First-principles data

1. rhombohedral Li₃CuMo₂O₈ (space group R3): r2SCAN+U elastic shear modulus 17 GPa, elastic modulus 45 GPa
2. ZnGaGeN3 (space group Cc): r2SCAN+rVV10 elastic shear modulus 105 GPa, elastic modulus 267 GPa